Computed values

Calculations on an In atom (bonded to 5 O at 2.05 to 2.27 Å) in InGaZnO4 in a low-density amorphous state at 4.75 g/cm³ (defect-free, quenched sample 3) with LAK on r²SCAN geometries (remark: such values missed their lab check, which had only other elements; a learned potential made the glass) yield a ¹¹⁵In NQCC (C_Q) of -173 MHz.